First-principles data

formula	space group	system	functional	remark	result
hafnium mononitride	Fm-3m	B on N's site at the coherent twin boundary through the cations on (111)	RPBE on r2SCAN geometries	not checked against measurements; the reference site may not be converged	segregation energy at the site closest to the fault plane (negative = bound) 0.124 eV; E_seg at the most stable site near the fault, negative for binding -0.035 eV
CdSe	P63mc	interstitial Li at the I2 stacking fault on (0001), charge +1	PBEsol on rescaled r2SCAN geometries (VASP)	not checked against measurements; uncertain by about 0.01 eV from the potential step across the fault	minimum segregation energy over sites in the planar fault, for the side of the polar fault on which the defect has the lower energy, negative if bound to the fault -0.115 eV
metallic rhodium	Fm-3m	Ni on Rh's site at the coherent twin boundary on (111)	RPBE on r2SCAN geometries	not checked against measurements; this method finds another magnetic state	fault segregation energy on the r2SCAN ground-state site near the fault, not the most stable site in this method, negative means binding -0.017 eV
Mo(100) with one top-layer Mo atom replaced by Ni	-	-	r2SCAN+rVV10 on rescaled rev-vdW-DF2 geometries	the same calculation in rev-vdW-DF2 missed its lab check on pure metals; reference state: run without spin, though it may be magnetic	impurity segregation energy, E(this site) − E(same site type 4.6 Å deep) -1.64 eV
titanium	P63/mmc	Mo on Ti's site at the top of the slip by 1/3[-12-10] on (10-10)	RPBE on r2SCAN geometries	not checked against measurements	segregation energy at the site closest to the fault plane (negative = bound) -0.328 eV; E_seg at the most stable site near the fault, negative for binding -0.386 eV
one Cu atom replacing an N atom in the topmost plane of the TiN(100) surface	-	copper relaxes away from the ideal site	r2SCAN+rVV10 on rescaled rev-vdW-DF2 geometries	the same calculation in rev-vdW-DF2 missed its lab check on pure metals; reference state: run without spin, though it may be magnetic	impurity segregation energy, E(this site) − E(same site type 4.3 Å deep) -2.67 eV
silicon carbide	P63mc	interstitial H at the stacking fault (4,1) on (0001), 4H polytype, Zhdanov symbol read towards the Si-terminated face, charge state q = +1	PBEsol on rescaled r2SCAN geometries (VASP)	not checked against measurements; uncertain by about 0.005 eV from the potential step across the fault	segregation energy at the lowest site near the fault centre, negative if bound, from the lower-energy side of the polar fault 0.015 eV
W	Im-3m	Cr on W's site at the coherent twin boundary on (112)	r²SCAN	not checked against measurements; the guest's magnetic state differs between sites	segregation energy at the site closest to the fault plane (negative = bound) 0.107 eV; E_seg at the most stable site near the fault, negative for binding -0.121 eV
Cu	Fm-3m	Fe on Cu's site at the top of the slip by 1/2[1-10] on (110)	RPBE on r2SCAN geometries	not checked against measurements	segregation energy at the site closest to the fault plane (negative = bound) 0.047 eV
hafnium	P63/mmc	Mo on Hf's site at the I2 stacking fault on (0001)	r²SCAN	not checked against measurements; a lower structure may be missing	segregation energy at the site closest to the fault plane (negative = bound) -0.160 eV
Pt	Fm-3m	Ca on Pt's site at the coherent twin boundary on (111)	PBEsol on r2SCAN geometries	not checked against measurements	segregation energy at the site closest to the fault plane (negative = bound) -0.063 eV; E_seg at the most stable site near the fault, negative for binding -0.139 eV
zirconium	P63/mmc	Ru on Zr's site at the I2 stacking fault on (0001)	PBEsol on r2SCAN geometries	not checked against measurements; a lower structure may be missing	segregation energy at the site closest to the fault plane (negative = bound) 0.035 eV; E_seg at the most stable site near the fault, negative for binding -0.144 eV
Sb substituting for one Ti atom 1.3 Å beneath the Si-terminated (021) surface of C49-TiSi2	-	axes a < c < b, Sb shifts off its nominal site	r2SCAN+rVV10 on rescaled rev-vdW-DF2 geometries	the same calculation in rev-vdW-DF2 missed its lab check on pure metals; the real surface would probably be partly covered by its own adatoms; reference state: metastable, as a structure with a displaced host atom lies over 1 eV lower	impurity segregation energy, E(this site) − E(same site type 4.5 Å deep) -3.61 eV
P in place of one Si atom 2.1 Å below the Sc-terminated ScSi(010) surface	-	axes c < a < b	BEEF-vdW on rescaled rev-vdW-DF2 geometries	the same calculation in rev-vdW-DF2 missed its lab check on pure metals; run without spin, though it may be magnetic; reference state: run without spin, though it may be magnetic	impurity segregation energy, E(this site) − E(same site type 5.4 Å deep) 0.03 eV
rhenium	P63/mmc	interstitial F at the I2 stacking fault on (0001)	RPBE on r2SCAN geometries	not checked against measurements	ΔE_seg, most favourable site in the fault, negative values favouring segregation -0.876 eV
AlP	F-43m	O on P's site at the intrinsic stacking fault on (111), charge +1	HSE06 on r2SCAN geometries (VASP)	not checked against measurements; uncertain by about 0.005 eV from the potential step across the fault	dopant segregation energy at the site closest to the fault plane, taken from the side of the polar fault with the lower dopant energy, negative values meaning segregation is favored 0.002 eV; dopant segregation energy at the most favorable site near the fault, taken from the side of the polar fault with the lower dopant energy, negative values meaning segregation is favored -0.041 eV
Nb substituting for one Co atom at a depth of 0.1 Å in Co/Si-terminated CoSi(100)	-	-	BEEF-vdW on rescaled rev-vdW-DF2 geometries	the same calculation in rev-vdW-DF2 missed its lab check on pure metals	impurity segregation energy, E(this site) − E(same site type 4.3 Å deep) -1.46 eV
zinc(II) sulfide	F-43m	interstitial Li at the intrinsic stacking fault on (111), q = +1	r²SCAN	not checked against measurements	minimum segregation energy over sites in the planar fault, for the side of the polar fault on which the defect has the lower energy, negative if bound to the fault 0.046 eV; dopant segregation energy at the most favorable site near the fault, taken from the side of the polar fault with the lower dopant energy, negative values meaning segregation is favored 0.014 eV
boron phosphide	F-43m	As on B's site at the coherent twin boundary on (111), twinned by rotation, not reflection, net charge 0	r2SCAN (VASP)	not checked against measurements	segregation energy at the site closest to the fault plane (negative = bound) 0.181 eV; E_seg at the most stable site near the fault, negative for binding -0.038 eV; change in the fault energy per 1% of sites (of the B sites, estimated for a dilute random solution) 9.2 mJ/m²
one Ta_N substitutional defect at 2.4 Å depth under the ε-TaN(10-11) surface with N termination	-	tantalum relaxes away from the ideal site	BEEF-vdW on rescaled rev-vdW-DF2 geometries	the same calculation in rev-vdW-DF2 missed its lab check on pure metals; metastable, as a structure with a displaced host atom lies over 1 eV lower; reference state: metastable, as a structure with a displaced host atom lies over 1 eV lower	impurity segregation energy, E(this site) − E(same site type 4.8 Å deep) -2.24 eV
scandium trialuminide	Pm-3m	W on Al's site at the coherent twin boundary on (111), twinned by reflection	PBEsol on rescaled r2SCAN geometries (VASP)	not checked against measurements	segregation energy at the site closest to the fault plane (negative = bound) -0.092 eV
IrAl	Pm-3m	Ta on Ir's site at the antiphase boundary on (110), 1/2[1-11] shift, after a sideways translation away from the ideal geometry	RPBE on r2SCAN geometries	not checked against measurements; the guest's magnetic state differs between sites	segregation energy at the site closest to the fault plane (negative = bound) -1.085 eV
elemental silver	Fm-3m	Sc on Ag's site at the coherent twin boundary on (111)	r2SCAN (VASP)	not checked against measurements	segregation energy at the site closest to the fault plane (negative = bound) 0.003 eV; E_seg at the most stable site near the fault, negative for binding -0.004 eV
niobium metal	Im-3m	Sc on Nb's site at the top of the slip by 1/2[1-11] on (110)	PBEsol on r2SCAN geometries	not checked against measurements	segregation energy at the site closest to the fault plane (negative = bound) -0.296 eV
Co/Si-terminated CoSi2(110) with one outermost Co atom replaced by Nb	-	-	rev-vdW-DF2	this method missed its lab check on pure metals; reference state: metastable, as the impurity lies lower away from the site	impurity segregation energy, E(this site) − E(same site type 3.8 Å deep) -1.20 eV
single Nb-for-Ni substitution in the outermost atomic layer of the Ni-terminated (100) facet of δ-Ni2Si	-	shortest axis b, longest axis c	r2SCAN+rVV10 on rescaled rev-vdW-DF2 geometries	the same calculation in rev-vdW-DF2 missed its lab check on pure metals	impurity segregation energy, E(this site) − E(same site type 4.4 Å deep) -0.03 eV